{"compound": "the gas-phase reaction SiH3OH → SiH2O + H2", "method": "rev-vdW-DF2//PBE0-D3(BJ)", "remark": "not checked against measurements", "ΔrH(298 K) [kJ/mol]": 160.4}
{"compound": "gas-phase conversion of AlH(CH3)2 to AlH(SiCl3)(CH3) via silylation by SiHCl3 with release of CH4", "method": "r2SCAN-D4//ωB97X-D3(BJ)", "remark": "not checked against measurements", "ΔrH(298 K) [kJ/mol]": -12.9}
{"compound": "gas-phase reaction Si(CH3)3(N(CH3)2) → SiH(CH3)3 + CH3NCH2", "method": "optB88-vdW//PBE0-D3(BJ)", "remark": "not checked against measurements", "ΔrH(298 K) [kJ/mol]": 136.1}
{"compound": "gas-phase reaction SiH2Cl2 + HF → SiHFCl2 + H2", "method": "ωB97M(2)//PBE0-D3(BJ)", "ΔH_rxn at 298 K [kJ/mol]": -129.9}
{"compound": "gas-phase reaction LaMe3 + NH3 → LaMe2(NH2) + CH4", "method": "r2SCAN-D4//PBE0-D3(BJ)", "remark": "not checked against measurements", "ΔH_rxn at 298 K [kJ/mol]": -119.2}
{"compound": "the gas-phase ligand exchange BCl3 + BH3 → BHCl2 + BH2Cl", "method": "PBE0-D3(BJ)//ωB97X-D3(BJ)", "remark": "not checked against measurements", "ΔrH(298 K) [kJ/mol]": -26.9}
{"compound": "gas-phase formation of TaHF4 and SiF(CH3)3 from TaF5 and SiH(CH3)3 via ligand exchange", "method": "PBE0-D3(BJ)//ωB97X-D3(BJ)", "remark": "not checked against measurements", "ΔrH(298 K) [kJ/mol]": 19.2}
{"compound": "gas-phase formation of MoH(O)2Br and SiHBrCl2 from MoO2Br2 and SiH2Cl2 via ligand exchange", "method": "CCSD(T)//ωB97X-D3(BJ)", "remark": "not checked against measurements", "ΔrH(298 K) [kJ/mol]": 50.9}
{"compound": "bimolecular gas-phase abstraction step H + TaBr5 → TaBr4 + HBr", "method": "PBE0-D3(BJ)//ωB97X-D3(BJ)", "remark": "the same calculation in ωB97M-V missed its lab check on transition metals' reaction enthalpies; strong spin-orbit coupling is left out", "ΔrH(298 K) [kJ/mol]": -85.4}
{"compound": "the gas-phase reaction CH3F → CH3 + F", "method": "PBE0-D3(BJ)", "remark": "not checked against measurements", "ΔrH(298 K) [kJ/mol]": 450.9, "reaction entropy at 298 K and 1 bar [J/(mol K)]": 131}
{"compound": "gas-phase reaction Cu(Me-amd) → CuH + CH3NC(CH3)NCH2", "system": "Me-amd: N,N'-dimethylacetamidinate", "method": "CCSD(T)//PBE0-D3(BJ)", "remark": "not checked against measurements", "ΔrH(298 K) [kJ/mol]": 170.3}
{"compound": "gas-phase reaction Al(CH3CH(CH3)O)Cl2 → Al(CH3CH(CH2)O)Cl + HCl", "method": "CCSD(T)//PBE0-D3(BJ)", "remark": "not checked against measurements", "ΔrH(298 K) [kJ/mol]": 246.4}
{"compound": "gas-phase reaction Ti(N(CH3)2)2Cl2 → Ti(N(CH3)2)Cl2 + N(CH3)2", "method": "ωB97M-V//PBE0-D3(BJ)", "remark": "not checked against measurements; unsure, as CCSD(T) disagrees", "ΔrH(298 K) [kJ/mol]": 290.4}
{"compound": "gas-phase reaction WOCl4 + SiH4 → W(O)HCl3 + SiH3Cl", "method": "CCSD(T)//PBE0-D3(BJ)", "remark": "not checked against measurements", "ΔH_rxn at 298 K [kJ/mol]": -8.9}
{"compound": "the gas-phase reaction MoH2Cp2 + Si(OH)4 → MoH2(OSi(OH)3)Cp + CpH", "system": "second reactant: a molecular model of a silanol, in a model with no Si-H; surface modeled: silica", "method": "PW6B95-D3(BJ)//ωB97X-D3(BJ)", "remark": "not checked against measurements", "ΔrH(298 K) [kJ/mol]": 145.0}
{"compound": "gas-phase reaction GeMe3(OMe) → GeHMe3 + HCHO", "method": "ωB97M-V//PBE0-D3(BJ)", "remark": "not checked against measurements", "ΔH_rxn at 298 K [kJ/mol]": 127.8, "ΔG_rxn at 298 K and 1 bar [kJ/mol]": 85, "ΔG_rxn at 500 K and 1 bar [kJ/mol]": 54, "ΔG_rxn at 700 K and 1 bar [kJ/mol]": 24}
{"compound": "gas-phase reaction ZrEt4 + HF → ZrEt3F + C2H6", "method": "ωB97M-V//PBE0-D3(BJ)", "remark": "not checked against measurements", "ΔH_rxn at 298 K [kJ/mol]": -250.5, "ΔG_rxn at 298 K and 1 bar [kJ/mol]": -248, "ΔG_rxn at 500 K and 1 bar [kJ/mol]": -249, "ΔG_rxn at 700 K and 1 bar [kJ/mol]": -249}
{"compound": "the gas-phase reaction Y(OMe)3 → YH(OMe)2 + HCHO", "method": "PBE0-D3(BJ)", "remark": "not checked against measurements", "ΔH_rxn at 298 K [kJ/mol]": 273.5, "reaction entropy at 298 K and 1 bar [J/(mol K)]": 149}
{"compound": "addition MoO2Br2(g) + H2O(g) → MoO(OH)2Br2(g)", "method": "ωB97M-V//ωB97X-D3(BJ)", "remark": "not checked against measurements", "ΔrH(298 K) [kJ/mol]": 2.1, "reaction free energy ΔG at 100 °C and 1 bar [kJ/mol]": 57.8, "reaction free energy ΔG at 200 °C and 1 bar [kJ/mol]": 72.6, "reaction free energy ΔG at 300 °C and 1 bar [kJ/mol]": 87.1, "reaction free energy ΔG at 400 °C and 1 bar [kJ/mol]": 101.4}
{"compound": "the gas-phase reaction Sn(acac)2 + H2O → Sn(OH)(acac) + Hacac", "system": "acac: acetylacetonato", "method": "ωB97M-V//PBE0-D3(BJ)", "remark": "not checked against measurements", "ΔH_rxn at 298 K [kJ/mol]": 42.7, "ΔG_rxn at 298 K and 1 bar [kJ/mol]": 27, "ΔG_rxn at 500 K and 1 bar [kJ/mol]": 16, "ΔG_rxn at 700 K and 1 bar [kJ/mol]": 4}
{"compound": "gas-phase protolysis NiCp2 + CH3OH → Ni(CH3O)Cp + CpH", "method": "PW6B95-D3(BJ)//ωB97X-D3(BJ)", "remark": "the same calculation in ωB97M-V missed its lab check on transition metals' reaction enthalpies", "ΔrH(298 K) [kJ/mol]": 100.4}
{"compound": "the gas-phase reaction AsH2(OEt) → AsH + EtOH", "method": "r2SCAN-D4//PBE0-D3(BJ)", "remark": "not checked against measurements", "ΔH_rxn at 298 K [kJ/mol]": 137.4}
{"compound": "the gas-phase reaction Cu(acac)2 + NH3 → Cu(NH2)(acac) + Hacac", "system": "acac: acetylacetonato", "method": "PBE0-D3(BJ)", "remark": "not checked against measurements", "ΔH_rxn at 298 K [kJ/mol]": 100.2, "reaction entropy at 298 K and 1 bar [J/(mol K)]": 53}
{"compound": "gas-phase protolysis Cu(hfac)(vtms) + HCl → Cu(vtms)Cl + Hhfac", "system": "Hhfac: hexafluoroacetylacetone (enol), hfac: hexafluoroacetylacetonate, vtms: vinyltrimethylsilane, SiC5H12", "method": "ωB97M-V//ωB97X-D3(BJ)", "remark": "this method missed its lab check on transition metals' reaction enthalpies", "ΔrH(298 K) [kJ/mol]": 16.7, "reaction free energy ΔG at 100 °C and 1 bar [kJ/mol]": -2.9, "reaction free energy ΔG at 200 °C and 1 bar [kJ/mol]": -8.5, "reaction free energy ΔG at 300 °C and 1 bar [kJ/mol]": -14.0, "reaction free energy ΔG at 400 °C and 1 bar [kJ/mol]": -19.5}
{"compound": "gas-phase reaction AlMe2(OMe) → AlHMe2 + HCHO", "method": "ωB97M(2)//PBE0-D3(BJ)", "remark": "not checked against measurements", "ΔH_rxn at 298 K [kJ/mol]": 223.1}
{"compound": "gas-phase reaction HN(CH3)2 + cyclo[OSiH2OSiH2OSiH2] → CH3N(CH3)SiH2OSiH2OSiH2OH", "system": "second reactant: a molecular model of a siloxane ring of three Si; surface modeled: silica", "method": "ωB97M-V//ωB97X-D3(BJ)", "remark": "not checked against measurements", "ΔrH(298 K) [kJ/mol]": 12.8, "reaction free energy ΔG at 100 °C and 1 bar [kJ/mol]": 66.2, "reaction free energy ΔG at 200 °C and 1 bar [kJ/mol]": 81.0, "reaction free energy ΔG at 300 °C and 1 bar [kJ/mol]": 95.6, "reaction free energy ΔG at 400 °C and 1 bar [kJ/mol]": 110.0}
{"compound": "gas-phase reaction Al(iPr-amd)(C2H5)2 → Al(iPr-amd) + CH3CH2CH2CH3", "system": "iPr-amd: N,N'-diisopropylacetamidinate", "method": "ωB97M-V//PBE0-D3(BJ)", "remark": "not checked against measurements", "ΔrH(298 K) [kJ/mol]": 157.4}
{"compound": "gas-phase reaction SiCl(CH3)3 + HCOOH → Si(CH3)3(OCHO) + HCl", "method": "CCSD(T)//ωB97X-D3(BJ)", "ΔrH(298 K) [kJ/mol]": 1.9}
{"compound": "gas-phase reaction CH3CH(CH3)NHCCH → CH3CHNHCCH + CH3", "method": "RPBE//PBE0-D3(BJ)", "remark": "not checked against measurements", "ΔrH(298 K) [kJ/mol]": 297.3}
{"compound": "gas-phase formation of Ti(CH3)2Cl2 and Al(CH3)2Cl from Ti(CH3)Cl3 and Al(CH3)3 via ligand exchange", "method": "r2SCAN-D4//ωB97X-D3(BJ)", "remark": "not checked against measurements", "ΔrH(298 K) [kJ/mol]": 7.2}
{"compound": "gas-phase reaction Zn(N(CH3)2)(C2H5) → ZnH(C2H5) + CH3NCH2", "method": "r2SCAN-D4//PBE0-D3(BJ)", "remark": "not checked against measurements", "ΔrH(298 K) [kJ/mol]": 109.0}
{"compound": "gas-phase reaction Al(MeCp)(CH3)2 → Al(MeCp) + C2H6", "method": "r2SCAN+rVV10//PBE0-D3(BJ)", "remark": "not checked against measurements", "ΔrH(298 K) [kJ/mol]": 69.5}